{"compound": "tetragonal SrTiO3", "space_group": "I4/mcm", "system": "Ni on Ti's site, net spin 1 μB at charge -1 and 2 μB at charge -2", "method": "DD-r2SCAN + one-dimensional multiphonon theory with HSE06 coupling", "remark": "one charge is never the lowest (negative U); the carrier changes its orbital on the way; depends on the cell's size; may include a distortion of the host itself; depends on where the coupling is taken; such values missed their lab check badly, and real capture can be far faster", "direct non-radiative multiphonon capture cross-section for electrons at 300 K, defect initially in charge state -1 [cm²]": 9.6e-20}
{"compound": "α-quartz silicon dioxide", "space_group": "P3_221", "system": "Ga_{Si}–Zr_{Si} center, charge 0, spin 1/2, about C1 symmetry, nucleus: Si with 4 O at 1.60 to 1.62 Å, 4.18 Å from the atom with the most spin", "method": "DD-PBE0 on HSE06 geometries", "remark": "HSE06, which gave the structure, may spread the hole too far", "Voronoi spin population of the atom [electrons]": 0.000}
{"compound": "Zn2SnO4 (P4122) with H replacing 3.12% of the O atoms, i.e. 1.5×10²¹ H atoms per cm³", "system": "periodic array of neutral dopants, site beside 3 Zn and 1 Sn, at the undoped r2SCAN lattice, site symmetry 1", "method": "r2SCAN meta-GGA", "remark": "not checked against measurements", "average H nearest-neighbor distance [angstrom]": 2.194, "shortest bond length around H [angstrom]": 1.866, "longest bond distance from H to its first coordination shell [angstrom]": 2.555, "H off-center displacement [angstrom]": 0.30, "average distance from the original host atom to its nearest neighbors before substitution [angstrom]": 2.042, "mean stress-free linear lattice strain [%]": 0.255}
{"compound": "cubic Sc2O3", "space_group": "Ia-3", "system": "Br on O's site", "method": "r2SCAN meta-GGA", "Q_Bader(Br), q = +5 [e]": 1.12, "Q_Bader(Br), q = +2 [e]": -0.46, "Q_Bader(Br), q = +1 [e]": -0.65, "Q_Bader(Br), q = 0 [e]": -0.66, "Q_Bader(Br), q = -1 [e]": -0.67}
{"compound": "first transition state in the aqueous cleavage of the Si-O bond of Si(OH)3-OB(OH)2 (a cluster model of borosilicate glass) by H2F3⁻", "system": "3 further explicit waters, etchant at 1 mol/L, associative path; at this point: Si-F forms", "method": "ωB97M-V/SMD//B3LYP-D4", "Si(central)–O(leaving) Wiberg index": 0.63, "IAO net charge q(Si) of the central atom [e]": 1.93, "IAO charge on the leaving O [e]": -0.89, "Wiberg bond index of the forming Si–F bond": 0.20}
{"compound": "V_O with 2 added H near the a-HfO2/a-Al2O3 interface", "system": "0.1 Å from interface 1 on the amorphous Al2O3 side", "method": "HSE06 hybrid DFT", "remark": "one site in one model; the passivant doesn't stay bonded at the defect; this method missed its lab check", "Fermi contact coupling of 177Hf at the atom carrying the most spin, charge state +3 [MHz]": 279.8}
{"compound": "amorphous Ga-Zn-O (Ga:Zn = 1:2) containing one interstitial O2 molecule", "system": "at a site beside a void where it rests at charge 0 as a triplet O2 molecule, O–Zn bonds of 2.46 Å and 2.36 Å, Fermi level at the conduction band minimum, against O2 gas", "method": "HISS", "remark": "a learned potential made the glass; not checked against measurements, and a related check on crystals missed; without dispersion; one site in one model", "formation energy at charge 0 [eV]": 0.78, "formation energy at charge -1 [eV]": -0.86, "formation energy at charge -2 [eV]": -1.94}
{"compound": "Ir(111)-(2×2)-O (θ = 1/4, fcc sites)", "system": "Cl atom (bonded to Si) of intact adsorbed SiMe2Cl2, adsorbed at a surface density of 0.98 × 10¹⁴ per cm²", "method": "PBEsol ΔSCF on r2SCAN+rVV10 geometries", "remark": "not checked against measurements; at best metastable, as a reacted form is lower; the hole is probably overscreened in this small cell", "core-level Cl 2p3/2 binding-energy shift (relative to Cl bonded to Si in gaseous SiMe2Cl2, after adding the adsorbate-free surface's work function) [eV]": -0.38}
{"compound": "amorphous In-Ga-Zn-O (In:Ga:Zn = 1:4:1)", "system": "O atom (bonded to 1 In and 2 Ga; 3.20 Å from the defect) at an O vacancy holding two H (charge 0; as two H on metals; the missing O was bonded to 3 Ga; nearest metals Ga at 2.1 Å, Ga at 2.3 Å, Ga at 2.9 Å, Zn at 3.0 Å and Ga at 3.2 Å)", "method": "r2SCAN meta-GGA", "remark": "such values missed their lab check; a learned potential made the glass; includes a lasting rearrangement of the glass", "electric quadrupole coupling constant C_Q of the O-17 nucleus [MHz]": 5.92, "asymmetry parameter η of the electric field gradient tensor": 0.17}
{"compound": "the reaction Al(CH3)Cl2* → Al(CH3)Cl* + Cl* on Al-terminated D023-ZrAl3(110)", "method": "harmonic transition-state theory on optB88-vdW//rev-vdW-DF2", "remark": "the same calculation in rev-vdW-DF2 missed its lab check on barriers", "log10(kf/s⁻¹) at 200 °C": 11.4, "log10(kf/s⁻¹) at 300 °C": 11.6, "log10(kf/s⁻¹) at 400 °C": 11.8, "log10 kb (s⁻¹ per site, unit coverages) at 300 °C": 11.7, "log10 γ at 300 °C, γ = reaction probability per gas-surface collision": 0.0}
{"compound": "a shorted capacitor of polar (Pca21) Hf0.5Zr0.5O2 (111) between Pt(111) electrodes", "system": "6 cation planes thick, ordered alloy, fcc Pt strained to fit the film, abrupt single-domain model, polarization counted from cubic fluorite, with 1 O added for each outermost cation at its top interface, polarized toward the top interface", "method": "PBEsol on r2SCAN+rVV10 geometries", "remark": "the same calculation in HSE06 missed its lab check; an electrode reconstructed", "n-type Schottky barrier with polarisation pointing away from the interface [eV]": 2.29, "conduction-band offset from the electrode Fermi level (P toward the interface) [eV]": 2.94, "hole barrier height for polarization directed away from the interface [eV]": 1.76, "p-type Schottky barrier with polarisation pointing towards the interface [eV]": 1.11}
{"compound": "aqueous AlF2(H2O)-NHAl(OH)2(H2O) + HF2⁻ reaction (Al–N cleavage, AlN cluster model)", "system": "3 additional explicit water molecules, 1 M etchant, pathway in which the metal first binds the incoming group", "method": "PBE0-D3(BJ)/SMD//B3LYP-D4", "remark": "this method missed its lab check; the change with temperature is unreliable; the metal has fewer neighbors than in many solids, so may react far more easily than its film; the metal may hold too few waters; ωB97M-V's barriers on metals are below measured ones; forms with a further bridge, which can be much lower, were left out", "log₁₀(k_TST/s⁻¹) per bond (80 °C, [etchant] = 1 M)": 7.7}
{"compound": "CoCl2* → CoCl* + Cl* on Al-precovered Al/Co-terminated CoAl(110) (14.3 Al/nm²)", "system": "periodic surface cell of 0.91 square nanometres", "method": "optB88-vdW//rev-vdW-DF2", "remark": "this method puts whole depositions too far uphill; an adsorbed state may be short-lived; it may split as it lands; the surface itself rearranges", "surface reaction energy ΔE, each adsorbate in its own cell [eV]": -0.15}
{"compound": "polar orthorhombic ZrO2 (space group Pca2_1) with 3.12% of the cations replaced by Ba and 6.25% by Ta", "system": "all stresses relaxed to zero, one SQS model Zr29Ta2BaO64, homogeneous (not domain-wall) switching with polar and spacer layers swapped", "method": "r2SCAN+rVV10", "remark": "not checked against measurements", "ferroelectric switching barrier [meV per formula unit]": 38.3, "ΔE between final and initial polarization states, E_final − E_initial, with dopants kept on their original sites [meV per formula unit]": 0.3, "spontaneous polarization Ps (half the switched charge along c) [μC/cm2]": 53.4}
{"compound": "Si(100)-(2×1), with one F on each dimer atom", "system": "etch step Br2(g) → Br (on a further Si) + Br (on a further Si), with the surface's Si-Si parted (the first reaction of Br2 near the Si-Si back bond of (*Si)SiF3; once the site has reacted with 2 F2), 1.18 nm² cell", "method": "r2SCAN+rVV10", "remark": "so low a frequency is only rough", "TS imag. freq. (lower limit) [1/cm]": 41}
{"compound": "C", "space_group": "Fd-3m", "system": "Cl on C's site, net spin 2 μB at charge +1 and 3 μB at charge 0", "method": "DD-r2SCAN", "remark": "the spin is unsure; such barriers missed their lab check, and real ones can be far lower", "Marcus barrier for electron capture in charge state +1 [eV]": 1.28, "nonradiative hole capture barrier in the Marcus approximation, charge state 0 before capture [eV]": 1.18}